Simulation summary

Formula, Symmetry, Functional, net spin moment [μ_B/atom]
barium zirconium phosphide BaZrP₂, P4/nmm, DFT-r2SCAN, 0.00